Compound  Symmetry  System  Theory  Calculated VBM–CBM gap [eV]
trigonal ordered ZnS0.5Se0.5  P3m1  +1.5% biaxial strain in the (0001) plane, other dimensions held  HSE06@PBE  2.69